Crystal; Symmetry; Case; Functional; Result
Cd3HgS3Se; P3m1, no. 156; -; PET-OMat-S (machine-learned potential); "c44 14.93 GPa; Poisson's ratio (Voigt–Reuss–Hill average) 0.351; polycrystalline longitudinal sound velocity 3.651 km/s; isotropic aggregate V_S 1.748 km/s; Debye temperature from elastic wave velocities 194.4 K"
WV3SeTe7; Pm; on the lattice of WMo3SeTe7; rev-vdW-DF2; DOS within ~0.4 eV of E_F 0.738 states/eV per atom